Calculated properties

PbSnSeTe (space group P2/m), point defect $\mathrm{S_{Te}}$ (next to 2 Pb and 4 Sn), 25% S; HSE06 hybrid DFT; computed occupied-unoccupied gap: 0.086 eV
Ti$_{2}$GaN (11$\bar{2}$0) surface (space group R3m), 4.4 Å film; HISS; D(E) averaged from about 0.2 eV below to about 0.2 eV above E$_{F}$: 0.232 states/eV per atom
PdV2Te6, sheet; r2SCAN meta-GGA; D(E) averaged from about 0.4 eV below to about 0.4 eV above E$_{F}$: 0.569 states/eV per atom
V$_{3}$C$_{2}$ (space group P4/mbm); r2SCAN meta-GGA; ρ$_{calc}$: 6.368 g/cm3; nearest-neighbor distance averaged over all atoms: 2.134 Å; length of lattice vector a: 5.621 Å; c lattice constant: 2.919 Å; avg. distance from V to its 4 NNs: 2.175 Å
RbKMgH$_{4}$ (100) surface (space group I4mm), 4.1 Å film; HSE06 hybrid DFT; ionization energy: 4.2 eV
Fe$_{3}$Co$_{4}$ (space group I4/mmm), neutral point defect $\mathrm{Va_{Co}}$ (14-fold site), 35-atom cell, Fe-rich; r2SCAN meta-GGA; formation energy: 1.6 eV
Pb$_{4}$S$_{3}$Se (100) surface (space group Pmmn), 6.3 Å film; r2SCAN meta-GGA; work function φ: 4.3 eV
La$_{6}$ZrO$_{12}$ (space group R$\bar{3}$), neutral point defect $\mathrm{Va_{O}}$ (next to 1 Zr), 38-atom cell; r2SCAN meta-GGA; D(E) averaged from about 0.4 eV below to about 0.4 eV above E$_{F}$: 0.880 states/eV per atom
Ti$_{2}$CoIr$_{3}$ (space group R$\bar{3}$m); MACE-MPA-0 (machine-learned potential); atomic volume: 15 Å^3/atom
Au3Cu (space group R-3m); HSEsol; computed E$_{gap}$: 0.0 eV; vs experiment: Au3Cu (ordered L1_2, Pm-3m): band gap = 0 eV (metallic, no gap)
NbRh$_{2}$Al (110) surface (space group P4/mmm), 8.1 Å film; r²SCAN+rVV10; work function φ: 4.7 eV
Ge6SSeTe4 (space group P1), neutral Ge vacancy (next to 1 S and 5 Te), 24-atom cell; rev-vdW-DF2; computed maximum bandgap in the neighbourhood of the Fermi energy: 0.720 eV; computed occupied-unoccupied gap: 0.000 eV
CaMo$_{2}$O$_{6}$ (space group C2/m); DFT (PBEsol); atomic volume: 15 Å^3/atom
YNi4Ga2Al (space group R-3m), (10-10) surface, 5.8 Å film; HSE06 hybrid DFT (remark: doubtful); D(E) averaged from about 0.2 eV below to about 0.2 eV above E$_{F}$: 0.464 states/eV per atom
La$_{8}$PdSn$_{2}$, (001)-oriented film, about 13 Å thick (on the ordered crystal's own axes); DFT (PBEsol); length of lattice vector a: 5.402 Å; b-axis lattice constant: 19.23 Å; nearest-neighbor distance averaged over all atoms: 3.086 Å; height difference Δz between the highest and lowest atoms: 11.85 Å
Ti$_{2}$RhGa$_{3}$ (space group P6$_{3}$/mmc), point defect $\mathrm{Pb_{Ga}}$ (11-fold site), 1 in 18; BEEF-vdW; D(E) averaged from about 0.4 eV below to about 0.4 eV above E$_{F}$: 0.623 states/eV per atom
tin sesquioxide (space group R$\bar{3}$), 2D form, 2 layers; SOGGA; CBM depth below vacuum: 2.5 eV
Na$_{5}$CuO$_{2}$S (space group P4/mmm), point defect $\mathrm{Ag_{Cu}}$, 1 in 4; r²SCAN+rVV10 (remark: doubtful: it includes the strain energy of another functional's geometry); substitutional energy: 0.8 eV
SrBiAsS$_{6}$ (space group P312); TM (remark: doubtful: the cell and its end members may not have kept one structure); enthalpy of mixing ΔH$_{mix}$ from the P$\bar{3}$1m end members SrBi$_{2}$S$_{6}$ and SrAs$_{2}$S$_{6}$: 15.79 meV atom⁻¹
InGa$_{6}$Sb$_{7}$ (space group P1), neutral point defect $\mathrm{Va_{Sb}}$ (site 2 of 7), 28-atom cell, from the pure elements; AM05 (remark: doubtful: it includes the strain energy of another functional's geometry); formation energy: 2.2 eV
Pd$_{6}$CuZn$_{2}$ (100) surface (space group Fmmm), 8.0 Å film; HSE06 hybrid DFT; work function φ: 4.9 eV
Cd$_{3}$HgSe$_{4}$ (space group Pm), neutral point defect $\mathrm{Va_{Hg}}$, 32-atom cell; r2SCAN meta-GGA (remark: doubtful: the moment doesn't fit the electron count, so bands are partly filled on this k-mesh); total spin magnetic moment of the cell: 1.25 Bohr magnetons; highest spin moment of any atom: 0.177 Bohr magnetons
TiTaMoIr, (110)-oriented film, about 9 Å thick, with Ni for the outermost Ir; r2SCAN meta-GGA; work function φ: 4.5 eV
Ru$_{3}$AuAl$_{4}$ (space group Pmmm), point defect $\mathrm{Ga_{Al}}$ (next to 6 Al and 8 Ru), 1 in 16; HSE06 hybrid DFT; substitutional energy: 0.8 eV
Hf$_{15}$B$_{3}$C$_{2}$N$_{10}$ (space group C2/m), close pair; r2SCAN meta-GGA; shortest C–C distance: 3.243 Å
KAuSe (010) surface (space group Cmcm), 12.2 Å film; optPBE-vdW (remark: doubtful: it includes the strain energy of another functional's geometry); γ$_{surf}$: 0.3 J m⁻²
Ag$_{4}$Pd$_{2}$InSb (space group Immm); optB86b-vdW (remark: doubtful: it includes the strain energy of another functional's geometry); enthalpy of mixing ΔH$_{mix}$ from the I4/mmm end members Ag$_{6}$InSb and Pd$_{6}$InSb: -32.90 meV atom⁻¹
Sr$_{2}$PtH$_{6}$ (110) surface (space group Cmce), 5.1 Å film; WC; computed minimum direct band gap: 2.478 eV
scandium arsenate (space group P2$_{1}$/c); r2SCAN meta-GGA; ρ$_{calc}$: 4.883 g/cm3; nearest-neighbor distance averaged over all atoms: 1.859 Å; length of lattice vector a: 5.442 Å; b-axis lattice constant: 4.577 Å; c lattice constant: 5.336 Å; β (conventional cell): 109.8 deg
Au$_{4}$Cu$_{4}$In (100) surface (space group I4/m), 16.1 Å film; r2SCAN meta-GGA; work function φ: 4.4 eV
Ti4Ir3 (space group P-1), neutral Ir vacancy (site 2 of 3), 28-atom cell, Ti-rich; DFT (PBEsol); formation energy: 0.5 eV
TiV4Pt5 (space group P4/mmm), (110) surface, 5.7 Å film; r²SCAN+D3(BJ); magnetic moment per atom: 1.0 μB/atom